compound & symmetry & system & functional & remark & result \\
\hline
Mg8S6TeSe & I-42m & - & r²SCAN50 & - & strong optical absorption onset E$_{onset}$ at 10 μm⁻¹ 7.050 eV; reflectance at 589 nm 9.251 %; optical constant n at 589 nm 1.874; 589 nm extinction coefficient 0.000; optical constant n at 193 nm 2.366; 193 nm extinction coefficient 0.058 \\
Sr2FeNbO6 & P21/c & (010) surface, 8.3 Å film & hybrid DFT (HSE06) & not the ground state & E$_{vac}$ − E$_{VBM}$ 6.33 eV \\
tetragonal Ni$_5$Fe$_4$Mn (110) surface & P4/m, #83 & 3.9 Å film & PET-OMat-S (machine-learned potential) & - & E$_{surf}$ 2.51 J m⁻² \\
Sr2Ag4BiSb3 & P-4m2 & Ge substituting for Sb (4-fold site), 1 in 12 & DFT-PBEsol & doubtful & ΔE$_{sub}$ 0.19 eV \\
tetragonal ZrYAs & I4/mmm, #139 & point defect $\mathrm{As_{Y}}^{0}$, 30-atom cell & hybrid DFT (HSE06) & - & electronic DOS in a window of about ±0.4 eV centered on the Fermi energy 0.648 states/eV per atom \\
hexagonal Fe$_2$Ge & P-62m, #189 & - & r²SCAN+rVV10 & doubtful: the cell's symmetry or starting geometry may have kept it from a lower structure & electronic DOS in a window of about ±0.4 eV centered on the Fermi energy 0.534 states/eV per atom; spin polarization around the Fermi energy -53.61 %; largest local magnetic moment (spin contribution) 2.669 μB \\
monoclinic TaBa$_2$N$_3$ & C2/c, #15 & point defect $\mathrm{P_{N}}$ (site 1 of 4), 1 in 12 & DFT (r2SCAN) & - & computed maximum gap around the Fermi energy 2.022 eV; computed energy of the lowest unoccupied state relative to the highest occupied state 2.022 eV \\
tetragonal Al$_5$Ni$_4$Ti & P4/mmm, #123 & - & DFT (r2SCAN) & - & V/N 12.6 Å^3/atom \\
monoclinic Nb$_2$LuYO$_8$ & P2, #3 & point defect $\mathrm{V_{Nb}}^{0}$ (site 2 of 2), 24-atom cell, from the pure elements & DFT (r2SCAN) & - & defect formation energy 17.49 eV \\
monoclinic AuYSrSe$_3$ (010) surface & P2$_1$/m, #11 & 4.1 Å film & optB88-vdW & - & computed direct band gap 1.375 eV \\
tetragonal AgPd$_2$Sc$_2$ & P4/mbm, #127 & - & PET-OMAD-S (machine-learned potential) & - & VRH shear modulus G 35.94 GPa; polycrystalline Young's modulus (Hill) 96.90 GPa; elastic tensor component C$_{11}$ 152.1 GPa; elastic tensor component C$_{12}$ 93.66 GPa; elastic tensor component C$_{13}$ 86.20 GPa; elastic tensor component C$_{33}$ 127.7 GPa \\
trigonal AgCo (10-10) surface & P-3m1, #164 & 9.3 Å film & DFT (r2SCAN) & - & total magnetic moment per atom 0.96 Bohr magnetons per atom \\
Sr3Ni4Cu4 & I-42m & Cd substituting for Cu, 1 in 12 & hybrid DFT (HSE06) & doubtful: it includes the strain energy of another functional's geometry & ΔE$_{sub}$ -0.31 eV \\
IrPtGe4 & I41/amd & (110) surface, 6.3 Å film & DFT (r2SCAN) & - & electronic DOS in a window of about ±0.2 eV centered on the Fermi energy 0.563 states/eV per atom \\
monoclinic Pb$_7$S$_2$Se$_5$ & C2/m, #12 & point defect $\mathrm{V_{Pb}}^{0}$ (site 1 of 4), 42-atom cell & r²SCAN+rVV10 & - & computed maximum gap around the Fermi energy 0.659 eV; computed energy of the lowest unoccupied state relative to the highest occupied state 0.000 eV \\
Ti3Ir2Pd & P4/mmm & neutral Pd-on-Ir antisite, 24-atom cell & hybrid DFT (HSE06) & - & electronic DOS in a window of about ±0.4 eV centered on the Fermi energy 0.749 states/eV per atom \\
tetragonal Co$_4$HfAs$_2$ & P4$_2$/mnm, #136 & - & HISS & - & computed energy gap 0.00 eV \\
monoclinic V$_2$NiS$_4$ (001) surface & C2/m, #12 & 15.6 Å film & DFT (r2SCAN) & - & electronic DOS in a window of about ±0.2 eV centered on the Fermi energy 0.716 states/eV per atom \\
rhombohedral SnIn$_2$Au$_2$Pd$_3$ & R3m, #160 & - & DFT-PBEsol & - & unit-cell parameter a 4.420 Å; c lattice constant 26.49 Å; mass per unit volume 11.80 g/cm³; average distance from each atom to its closest neighbor 2.708 Å; shortest interatomic distance 2.628 Å \\
triclinic Al$_{12}$Co$_7$ & P-1, #2 & point defect $\mathrm{Ga_{Al}}$ (site 4 of 6), 1 in 24 & DFT-PBEsol & - & electronic DOS in a window of about ±0.4 eV centered on the Fermi energy 0.603 states/eV per atom \\
MgMoO4 & Cmcm & neutral Cu interstitial, 36-atom cell & PBEsol+U & - & net spin magnetization integrated over the cell 1 μB; largest local magnetic moment (spin contribution) 0.619 μB \\
tetragonal Ag$_3$Pt (100) surface & I4/mmm, #139 & 4.0 Å film & hybrid DFT (HSE06) & - & work function 4.51 eV \\
Ta5Pd & P4/mmm & neutral He interstitial, 24-atom cell, from the pure elements & PET-OMat-S (machine-learned potential) & - & defect formation energy 2.28 eV \\
Au2In2SnBi & R3m & - & DFT (r2SCAN) & - & E$_{form}$ -0.14 eV atom⁻¹ \\